Hf4AlPb (I422) by MS-B86bl → cell volume per atom 21.4 Å³/atom
Al3PAs2 (P63mc), -3% uniaxial strain along [1-100], other dimensions held by DFT-r2SCAN → mean NN distance 2.385 Å, shortest As–X distance (X in the first shell) 2.404 Å, largest As–ligand distance in the first coordination shell 2.449 Å
cubic Fe1 In1 Ir1 Zr1 (F-43m, #216) by DFT-r2SCAN → mass density 11.63 g/cm3, mean NN distance 2.761 Å, unit cell dimension a 6.377 Å, avg. NN distance at the Zr site (8 neighbors) 2.761 Å
monoclinic Br2 I4 K2 Na1 Rh1 (C2/m, #12) by r²SCAN+D3(BJ) → lowest ω_opt(Γ) (< 0 if imaginary) -31.81 cm^-1, ⟨ε_∞⟩ 3.989, long-wavelength refractive index n_∞ averaged over polarisation directions 1.997
monoclinic Nb1 Si2 Ta2 Zr1 (Cm, #8) by MACE-MPA-0 (machine-learned potential) → Voigt–Reuss–Hill shear modulus 101.1 GPa, Young's modulus (Voigt–Reuss–Hill average) 259.9 GPa, ν_VRH 0.286, isotropic aggregate V_P 5.857 km/s, shear sound speed (polycrystalline) 3.209 km/s, Debye temperature from elastic constants 414.4 K
SnPb2CGe2 (I-4m2) by MS-B86bl → formation enthalpy 0.70 eV/atom
LiCaRuGa3 (R3m) by DFT-r2SCAN → mass density 5.645 g/cm3, mean NN distance 2.700 Å, average bond length from Ca to its 16 closest atoms 3.147 Å, average bond length from Li to its 16 closest atoms 3.145 Å
tetragonal As1 La1 Pt1 (I4_1md, #109), -1.5% biaxial strain parallel to (110) by SevenNet-0 (machine-learned potential) (remark: without LO-TO splitting) → maximum zone-center phonon frequency (no LO-TO splitting) 188 cm^-1
Ag2Te (P212121) by HISS → computed band-gap energy 0.62 eV; vs measured: Ag2Te (α, monoclinic, P21/c): band gap 0.1 eV
monoclinic Ag2 Cu1 F6 Ga1 (C2/m, #12) by DFT-PBEsol → formation enthalpy -1.62 eV/atom
monoclinic Al2 Cd4 N1 O4 P1 (Cm, #8) by DFT-HSE06 (remark: doubtful: it includes the strain energy of another functional's geometry) → mixing energy relative to Cd2AlNO2 and Cd2AlPO2 in the Cmc21 structure 36.12 meV atom⁻¹
cubic Ni2 Pb1 Ti1 (Fm-3m, #225) by r²SCAN+rVV10 → DOS within ~0.2 eV of E_F 0.595 states/eV per atom, mean magnitude of the group velocity on the Fermi surface 3.496 10⁵ m/s
trigonal Bi2 Eu1 Mn2 (P-3m1, #164) by DFT-r2SCAN (remark: not the ground state) → net magnetic moment μ 3.34 μB per atom
orthorhombic As1 Rh1 Te1 (Pmn2_1, #31) by WC → DOS within ~0.2 eV of E_F 0.143 states/eV per atom
orthorhombic Nb1 Pt3 (Fmmm, #69) by BEEF-vdW → DOS within ~0.4 eV of E_F 0.586 states/eV per atom
β-BeO, +4.5% equibiaxial strain in (110), other strain components zero by DFT-HSE06 → computed direct gap E_g,dir 8.172 eV; vs measured: unstrained BeO (P63mc): band gap 10.6 eV